Q: What does r2SCAN+rVV10 give for Tl2Pb2Sb2Te3 (R-3m) (no spin)?
A: The ΔE_f is -0.3 eV per atom.

Task: estimate the r²SCAN result for Lu2ZnMnO6 (P21/c).
Answer: modulus of rigidity 85 GPa and E 223 GPa

Q: What does DD-r2SCANH with spin-orbit coupling give for Tl3TaS4 (I-43m)?
A: The calculated electronic band gap is 3.0 eV.
Experimentally, Tl3TaS4 (I-43m) has an optical gap of 2.6 eV (optical transmittance edge).

Q: What does r2SCAN+U give for Fe2F7 (P21)?
A: The maximum local magnetic moment is 3.79 μ_B, the saturation magnetic polarisation J_s is 0.00 T and the energy advantage of parallel spin alignment over the best alternative arrangement is -46 meV per magnetic atom.